Simulation summary

[r²SCAN] TaCo [R-3m]: formation energy = -0.14 eV per atom
[BEEF-vdW, on RPBE's structures] RhNiAs(111) [P4/nmm, No. 129]: BEEF-vdW carbon adsorption energy E_ads = 2.23 eV, CH3 adsorption energy (BEEF-vdW) = 0.63 eV, difference in adsorption energies (C minus CH3) at the BEEF-vdW level = 1.61 eV
[r²SCAN+D4] Y6C2N(20-1) [C2/m, No. 12]: WF = 3.78 eV
[r²SCAN] PdMo(100) [Pmma, No. 51]: γ_surf = 2.33 J/m²
[r²SCAN] Mo8IrSc15O48(100) [Fmm2, No. 42]: γ_surf = 0.95 J/m²
[r²SCAN] InTi2N [P6_3/mmc, No. 194], dilute solid solution of iron: solution energy of Fe = 0.33 eV, Fe solution enthalpy at saturation = 0.47 eV, V(cell with one Fe solute) − V(pristine cell) = -5.1 Å³
[r²SCAN] Tl4Sm5 [P6_3/mcm, No. 193]: bulk elastic modulus = 55 GPa
[r²SCAN] ReTaSi [Ima2, No. 46]: volume = 14.9 Å³/atom
[r²SCAN] Th5Si4(101) [P4_12_12, No. 92]: WF = 3.72 eV
[r²SCAN+rVV10] Ca2Ti3O8 [C2/m], (31-1) surface: electron affinity χ from a semilocal functional = 3.63 eV, ionization potential (semilocal DFT) = 6.87 eV
[a hydrogen-like model (on r²SCAN's band mass)] inverse spinel SnZn2O4 [Imma, No. 74], native Zn interstitial (remark: a hydrogen-like estimate): donor level below the CBM = 0.03 eV, deepest defect level measured from the nearest band edge = 0.11 eV
[r²SCAN] CoCaC2(100) [Amm2, No. 38]: γ_surf = 1.38 J/m²